First-principles data

Li2LuYO4 (P2_1/m) | HSE | E_form: -3.04 eV atom⁻¹
Li2CrMoO4 (Imma) | r2SCAN+U | largest site-resolved magnetic moment: 2.45 Bohr magnetons | spontaneous magnetization: 0.00 T | energy gain of the FM state over the most stable alternative spin configuration: -151 meV per magnetic atom
NbNiIr (Pmmn) | r²SCAN | net magnetization: 0.00 μB/atom
KAgPd2F6 (Pmn2_1) | r²SCAN | volume: 14.6 A^3/atom
TiFe3Co8Al4 (P4/mmm) | r²SCAN | density: 7.14 g/cm3 | energy relative to the most stable decomposition products: 12 meV/atom | cohesive energy E_c: 4.86 eV atom⁻¹ | D(E_F): 0.21 per eV per atom
Y3Sc2Al5B20 (Cmmm) | GGA-PBEsol | fully quasi-harmonic average linear thermal expansivity at 300 K using the PBEsol functional: 7.5 ×10⁻⁶ K⁻¹ | absolute ratio of negative- to positive-Grüneisen mode contributions to thermal expansion at 300 K (PBEsol): 0.0 %
Ca2BeF6 (C2) | HSE | theoretical minimum direct band gap: 10.05 eV
CoPtBe2 (Fm-3m) | r²SCAN | E_form: -0.56 eV atom⁻¹
V3W2Os3 (P-4m2) | r²SCAN | density: 15.77 g/cm3 | energy relative to the most stable decomposition products: 69 meV/atom | cohesive energy E_c: 6.96 eV atom⁻¹ | D(E_F): 0.77 per eV per atom
CsLi2Sb (Fm-3m) | r²SCAN | volume: 28.4 A^3/atom
TaI3Br2 (P-1) | r2SCAN+rVV10 | E_form: -0.73 eV atom⁻¹
(PHI3)(PO2I2) (P1) | optB86b-vdW | E_form: -0.46 eV atom⁻¹
W9In (P4/mmm) | r²SCAN | shear elastic modulus: 128 GPa | Young's modulus (Y): 330 GPa
Sr4Ni2V2O11 (R-3m) | r2SCAN+U | largest site-resolved magnetic moment: 1.59 Bohr magnetons | spontaneous magnetization: 0.00 T | energy gain of the FM state over the most stable alternative spin configuration: -131 meV per magnetic atom
RbCu2TaSe4 (Ama2) | r²SCAN | E_form: -0.88 eV atom⁻¹
ScZr2Sb (P4_2/mmc) | r²SCAN | largest site-resolved magnetic moment: 0.07 Bohr magnetons | spontaneous magnetization: 0.01 T | modulus of the electron spin polarization P(E_F): 0.0 % | energy gain of the FM state over the most stable alternative spin configuration: 0.0 meV per magnetic atom
K3LuV2O8 (P-3m1) | r2SCAN+rVV10 | E_form: -2.83 eV atom⁻¹
K2Mn4GeSe3 (Amm2) | r2SCAN+rVV10 | largest site-resolved magnetic moment: 3.97 Bohr magnetons | spontaneous magnetization: 0.00 T | energy gain of the FM state over the most stable alternative spin configuration: -426.6 meV per magnetic atom
NH4VHCl2 (P21/m) | r2SCAN+rVV10 | E_form: -0.76 eV atom⁻¹
BaZn(CO3)F2 (P6_3/m) | r²SCAN | theoretical minimum direct band gap: 5.79 eV
CsRb2P (Fm-3m) | r²SCAN | volume: 37.1 A^3/atom
Cd2AuScTe4 (P-3m1) | r²SCAN | volume: 34.7 A^3/atom
cobaltous chromate (Cmcm) | GGA-PBE | density: 4.05 g/cm3 | energy relative to the most stable decomposition products: 14 meV/atom | cohesive energy E_c: 5.06 eV atom⁻¹ | D(E_F): 0.31 per eV per atom [experiment: CoCrO4 (phase not stated): density = 4 g/cm³ (298 K)]
LiZr5Sb3 (P6_3/mcm) | r²SCAN | volume: 21.0 A^3/atom
Li2MnReO6 (R-3) | r²SCAN | net magnetization: 0.00 μB/atom
disodium hexafluorotitanate (P321) | r²SCAN | E_form: -3.47 eV atom⁻¹
K2Pd3Se4 (Fddd), spin polarization neglected | r²SCAN | E_form: -0.81 eV atom⁻¹
Tl2PdBr5Cl (I4mm) | HSE | theoretical bandgap: 1.19 eV
TlCd2Se3 (P1) | r2SCAN+rVV10 | volume: 29.4 A^3/atom
Gd6PtAg2 (P-62m) | r²SCAN | density: 9.08 g/cm3 | cohesive energy E_c: 4.36 eV atom⁻¹ | D(E_F): 0.96 per eV per atom
Lu3SbO7 (Cmcm) | r2SCANh | E_form: -3.22 eV atom⁻¹
Na5V4O8 (P-3m1) | r²SCAN | largest site-resolved magnetic moment: 1.55 Bohr magnetons | spontaneous magnetization: 0.01 T | modulus of the electron spin polarization P(E_F): 57 % | energy gain of the FM state over the most stable alternative spin configuration: -47.9 meV per magnetic atom